First-principles data

H₂MgO₄V [Cc] | r2SCAN+D3 | magnetization M 0.1 μB/atom
CdCl₄Zn [P2/c] | HSE06+D3 | cell volume per atom 22 Å³ per atom
Heusler InMgNi₂ | r2SCAN meta-GGA | heat of formation -0.2 eV/atom
LiPN2 [Pna21] | r2SCAN meta-GGA | bulk modulus 142 GPa | shear modulus G 113 GPa | Young's modulus of elasticity 268 GPa
B₂Mn₃ [P4/mbm] | DFT (PBE) | D_calc 7.07 g/cc | formation energy ΔE_cp relative to the most competing phases 71 meV per atom | atomization energy per atom 5.21 eV/atom | total DOS at the Fermi energy 0.80 per eV per atom
Ca₇Ru₃ [P6₃mc] | DFT (PBEsol) | magnetization M 0.0 μB/atom
Cl₆FeNb [P1̄] | r2SCAN+U+rVV10 (remark: the magnetic order is undecided) | maximum on-site magnetic moment 3.57 Bohr magnetons | magnetic polarization J 0.19 T | energy of the lowest non-ferromagnetic order relative to the ferromagnetic state 1 meV per magnetic atom
CaO₆Ta₂ [P3̄1m] | r2SCAN meta-GGA | magnetization M 0.0 μB/atom
LuIr4B4 [P42/nmc] | r2SCAN meta-GGA | heat of formation -0.5 eV/atom
LaLuO3 [Pnma] | r2SCANh | cell volume per atom 15 Å³ per atom
S₈V₅ [C2/m] | a test of r2SCAN's magnetic order (no splitting calculated) | average altermagnetic splitting ⟨ΔE⟩ from HSE06 0.000 eV
F₇Fe₂ [Imma] | DFT (PBE) | cell volume per atom 16 Å³ per atom
Ra2BiI [I41/amd] | HSE06 hybrid DFT | computed energy band gap 1.0 eV
Ti₂Zr [P6₃/mmc] | DFT (PBE) | maximum on-site magnetic moment 0.77 Bohr magnetons | magnetic polarization J 0.22 T | magnitude of the spin polarisation P at the Fermi energy 18 % | energy of the lowest non-ferromagnetic order relative to the ferromagnetic state 1.2 meV per magnetic atom
CaPtO3 [Cmcm] | vdW-DF3-opt2 | magnetization M 0.0 μB/atom
As2TeSe2 [Cm] | r2SCAN meta-GGA | D_calc 4.37 g/cc | formation energy ΔE_cp relative to the most competing phases 40 meV per atom | atomization energy per atom 2.67 eV/atom
Ca2Zn2P2Te [R3m] | HSE06 hybrid DFT | computed E_g (direct) 1.44 eV
BeO₄PRb [P6₃] | r2SCAN+rVV10 | cell volume per atom 13 Å³ per atom
MnSO4 [Cmcm] | PBEsol+U+V (U and V by linear response) | maximum local magnetic moment (PBEsol+U+V) 4.23 Bohr magnetons
SbSeTeTl [P2₁/c] | r2SCAN meta-GGA | heat of formation -0.3 eV/atom
BaLiMg [P4₁22] | r2SCAN meta-GGA | magnetization M 0.0 μB/atom
BrITe₈ [P1] | rev-vdW-DF2 | D_calc 5.62 g/cc
CMn₃Si [I4/mcm] | DFT-LDA | magnetization M 0.2 μB/atom
AuS₂Tl [P2/c] | r2SCAN+rVV10 | computed energy band gap 1.0 eV
LiMnPO4 [I-4] | r2SCAN+U | heat of formation -2.5 eV/atom
BrF₂LiPb [P4mm] | r2SCAN+rVV10 | heat of formation -2.3 eV/atom
Fe₃Mn [P4/mmm] | r2SCAN meta-GGA | maximum on-site magnetic moment 3.38 Bohr magnetons | magnetic polarization J 1.20 T | magnitude of the spin polarisation P at the Fermi energy 42 % | energy of the lowest non-ferromagnetic order relative to the ferromagnetic state -44.4 meV per magnetic atom
CrK₂Se₂ [Immm] | r2SCAN meta-GGA | magnetization M 0.0 μB/atom
Ba₃Pb₄Se₂Te₅ [I4/mmm] | HSE06 hybrid DFT | computed E_g (direct) 1.60 eV
CuMnCrO4 [P4122] | HSE06 hybrid DFT | HSE06 band gap 0.82 eV
K2NiO2 [Ibam] | r2SCAN meta-GGA | D_calc 3.36 g/cc | formation energy ΔE_cp relative to the most competing phases 178 meV per atom | atomization energy per atom 3.56 eV/atom
Ba₂H₆Ru [Fm3̄m] | DFT (PBE) | cell volume per atom 15 Å³ per atom